Formula  Symmetry  Case  Theory  Remark  Vertical emission energy if radiative (hole capture at charge -1) [eV]  Vertical photoionization energy (hole release from charge 0) [eV]
HfZrO4  Pc, monoclinic  W_Hf–H_i, net spin moment: 1 μB for charge 0, 2 μB for charge -1, metastable defect configuration for charge -1  DD-r2SCAN  the host also self-traps holes; such values missed their lab check  3.03  6.20